PBE+U gives Y2Mn3Sb3O14 [C2/m] a lattice constant a of 12.32 Å, a lattice constant b of 7.344 Å, a lattice constant c of 7.281 Å and a β of the conventional cell of 123.9 °.

revPBE predicts that hexagonal-diamond germanium [No. 194] (under uniaxial strain of +0.5% in the [11-20] direction) has a lowest optical phonon at the zone centre (negative if imaginary) of 52.14 cm⁻¹.

SevenNet-l3i5 (machine-learned potential) predicts that perovskite potassium metatantalate (+1% (001) biaxial strain) has an energy relative to the unstrained cell of 3.619 meV/atom and a mean in-plane stress, positive in tension of 4.332 GPa.

DFT (PBEsol) predicts that zinc-blende mercury(II) selenide [No. 216] (+3% (001) biaxial strain) has a density of 7.958 g/cm³, a mean distance to the nearest neighbour of 2.669 Å, a shortest distance from Hg to its first shell of neighbours of 2.669 Å, a longest distance from Hg to its first shell of neighbours of 2.669 Å and a strain normal to the (001) plane of -4.668 %. As measured, unstrained HgSe (sphalerite, F-43m) has a density of 8.25 g/cm³.

GW (G₀W₀@PBE) gives cubic LaAlO3 [Pm-3m] (+2% biaxial strain in the (111) plane, other dimensions held) a calculated band gap of 4.6 eV. In the lab, unstrained LaAlO3 (perovskite, R-3c) shows a band gap of 5.6 eV.

DFT (PBEsol) gives PbSiGe2 [P-4m2] (-2% uniaxial strain along [110]) a volume of 26 Å³/atom.

DFT (r2SCAN) predicts that SnGe3Si2N8 [Pm] has a shortest distance from Sn to its first shell of neighbours of 1.949 Å and a longest distance from Sn to its first shell of neighbours of 2.009 Å.

PBE+U predicts that KMn2Se2O10 [C2/m] has a largest spin moment on one atom of 3.810 μB.

DFT (LDA) predicts that CoAg [Cmmm] has a density of states within about 0.2 eV of the Fermi level of 1.339 states/eV per atom, a mean Fermi velocity of 2.828 10⁵ m/s, a spin polarisation near the Fermi level of -77.29 % and a largest spin moment on one atom of 1.756 μB.

PET-OMAD-S (machine-learned potential) predicts that Hg5S4Se [I-4m2] (remark: without LO-TO splitting) has a highest zone-center phonon frequency of 261 cm-1.

PET-MAD-S 1.6 (machine-learned potential) gives ordered Ga0.5Al0.5Sb [No. 160] (+1% (0001) biaxial strain) a lowest optical phonon at the zone centre (negative if imaginary) of 45.67 cm⁻¹.

PET-OMat-S (machine-learned potential) predicts that HfBa2O4 [No. 139] (-3% axial strain along [001] at fixed cross-section) has a lowest optical phonon at the zone centre (negative if imaginary) of 90.92 cm⁻¹.